Computed values

When La6In2O (Fm-3m) is calculated with r²SCAN+rVV10, the ΔEf is -0.98 eV per atom.